First-principles data

Crystal & System & Theory & Remark & Molecular adsorption energy (negative if bound) [eV] \\
\hline
a-SiO$_{2}$ slab with 4.1 surface OH per nm² & tricarbonyl(trimethylenemethane)ruthenium adsorbed on a full inhibitor layer of (tert-butyl)(dimethylamino)dimethylsilane (bound by SiMe2(tBu)(NMe2) + H* → SiC6H15* + C2H7N; 2.1 per nm²), simulation cell cross-section 1.45 nm² & optB88-vdW//r²SCAN+rVV10 & not checked against measurements; one patch of a glass that a learned potential made; the slab has a lower form & -0.91 \\
non-crystalline Si$_{3}$N$_{4}$ with 4.3 surface NH$_{2}$ and 4.3 surface NH per square nanometer & MoO2Cl2 adsorbed on a full inhibitor layer of CF3COOH (bound by CF3COOH + NH2* → C2O2F3* + NH3; 3.4 per nm²), less one molecule per cell,, simulation cell cross-section 1.16 nm² & r²SCAN+rVV10 & not checked against measurements; one patch of a glass that a learned potential made; the slab has a lower form & -0.98 \\
clean W(110) & MoCl5 adsorbed on a full inhibitor layer of diethyl sulfide (bound by Et2S → C2H5S* + C2H5*; 2.7 per nm²), less one molecule per cell,, simulation cell cross-section 1.48 nm² & optB88-vdW//r²SCAN+rVV10 & not checked against measurements; the inhibitors move aside, over an unknown barrier & -5.79 \\
bare Mo(110) & H2 adsorbed on a full inhibitor layer of hexanethiol (bound by HexSH → C6H13* + S* + ½ H2; 2.6 per nm²), 1.54 nm² cell & r²SCAN+rVV10 & this method missed its lab check on layers' densities and losses & -0.06 \\
TiN (100), bare & (tert-butyl)(dimethylamino)dimethylsilane adsorbed, simulation cell cross-section 1.16 nm² & r²SCAN+rVV10 & not checked against measurements & -1.10 \\
clean Cu(111) & tetrakis(dimethylamido)hafnium adsorbed on a full inhibitor layer of benzenethiol (bound by PhSH → C6H5S* + ½ H2; 5.4 per nm²), less one molecule per cell,, simulation cell cross-section 1.48 nm² & optB88-vdW//r²SCAN+rVV10 & not checked against measurements & -0.84 \\
bare Ru(0001) & dicarbonyl(cyclopentadienyl)(ethyl)ruthenium adsorbed on a full inhibitor layer of (dimethylamino)trimethylsilane (bound by SiMe3(NMe2) → SiC5H14N* + ½ H2; 1.9 per nm²), 1.57 nm² cell & optB88-vdW//r²SCAN+rVV10 & not checked against measurements & -0.66 \\
a-HfO$_{2}$ slab with 6.7 surface OH per nm² & tetrakis(dimethylamido)hafnium adsorbed on a full inhibitor layer of ethanethiol (bound by EtSH + OH* → C2H5S* + H2O; 3.3 per nm²), simulation cell cross-section 1.19 nm² & r²SCAN+rVV10 & not checked against measurements; one patch of a glass that a learned potential made & -0.87 \\